1. rhombohedral Ni3RuSi4 (R3): DFT (PBEsol) average volume per atom 12 Å³/atom
2. NaVO2 (C2/m), +2.4% biaxial strain in the (100) plane, other dimensions held: DFT (PBEsol) total magnetic moment per atom 0.0 μB per atom
3. tetragonal NbAs (niobium monoarsenide) (I4_1md), in the NbP lattice: r2SCAN meta-GGA modulus of rigidity (Hill average) 111.1 GPa, E_VRH 291.3 GPa, c11 401.0 GPa, c12 229.8 GPa, c13 193.6 GPa, c33 310.4 GPa
4. tetragonal Sn4PbS5 (I4/mmm): SCAN E_form -0.4 eV per atom
5. PtSiCSn (R3m): rev-vdW-DF2 a-axis lattice constant 3.118 angstrom, length of lattice vector c 21.96 angstrom, calculated density 9.535 g cm⁻³, ⟨dNN⟩ 2.104 angstrom, shortest Sn nearest-neighbour distance 2.259 angstrom, longest Sn bond length in the first coordination shell 2.259 angstrom
6. orthorhombic CuSe2NbO7 (Cmcm): DFT-LDA (remark: doubtful: it includes the strain energy of another functional's geometry) E_form -1.5 eV per atom
7. w-boron nitride (P6_3mc), +2% biaxial strain parallel to (0001): DFT (PBE) total (electronic + ionic) dielectric constant 7 [experimental value: unstrained BN (phase not stated): static permittivity 7.1]
8. hexagonal BiInCu3Au (P-6m2): PET-MAD-S 1.6 (machine-learned potential) average volume per atom 18 Å³/atom